Computed values

| crystal | case | functional | remark | transition-state energy relative to the separated reactants [eV] | activation energy from the adsorbed state [eV] | energy of the adsorbed products relative to the separated reactants [eV] |
|---|---|---|---|---|---|---|
| a-HfO2 slab with 6.7 surface OH per nm² | reaction Hf(NMe2)4 → HfC8H24N4(H)* (in which the surface's O-H bond parts, with what it took from the surface in brackets; Hf(NMe2)4 = tetrakis(dimethylamido)hafnium) at a full inhibitor layer of FC6H4NH2 (bound by FC6H4NH2 + OH* → C6H5NF* + H2O; 3.3 per nm²), cell footprint 1.19 nm² | r²SCAN+rVV10 | not checked against measurements; one patch of a glass that a learned potential made | -0.48 | 0.38 | -0.87 |